Computed values

Formula  Space group  Case  Method  Remark  Result
WNbSe₄  P6̄m2, #187  +1.2% biaxial strain in the (0001) plane  DFT-LDA  -  D(E) averaged from about 0.2 eV below to about 0.2 eV above E_F 0.474 states/eV per atom
ZrRuSi  P-62m  at 6 GPa  DFT-LDA  doubtful  D(E) averaged from about 0.2 eV below to about 0.2 eV above E_F 0.435 states/eV per atom
rock-salt LaTe  -  -  DFT-LDA  -  D(E) averaged from about 0.2 eV below to about 0.2 eV above E_F 0.699 states/eV per atom; Fermi-surface average of v_F 6.300 10⁵ m/s
YSc2N3  P-3m1  -  GGA-PBE  -  D(E) averaged from about 0.2 eV below to about 0.2 eV above E_F 0.020 states/eV per atom
AuCoFe₂  P4/mmm, #123  -3% biaxial strain in the (110) plane  GGA-PBE  -  D(E) averaged from about 0.2 eV below to about 0.2 eV above E_F 0.892 states/eV per atom; Fermi-surface average of v_F 2.897 10⁵ m/s; spin polarization near the Fermi level -65.23 %; largest local magnetic moment (spin contribution) 2.666 μ_B; strain-induced change in total energy 26.82 meV/atom; average in-plane normal stress (+ tensile, − compressive) -11.49 GPa
TaP  P6̄m2, #187  -1.2% biaxial strain in the (0001) plane  r2SCAN meta-GGA  -  D(E) averaged from about 0.2 eV below to about 0.2 eV above E_F 0.130 states/eV per atom; strain-induced change in total energy 4.837 meV/atom; average in-plane normal stress (+ tensile, − compressive) -4.034 GPa
Ta2F  C2/m  -  GGA-PBEsol  doubtful: it relaxed to a cell whose proportions differ from the given one's by over 8%  D(E) averaged from about 0.2 eV below to about 0.2 eV above E_F 0.609 states/eV per atom; Fermi-surface average of v_F 5.038 10⁵ m/s
NiCuRu₂  P2/m, #10  at 5 GPa  DFT-LDA  -  D(E) averaged from about 0.2 eV below to about 0.2 eV above E_F 1.189 states/eV per atom; Fermi-surface average of v_F 3.528 10⁵ m/s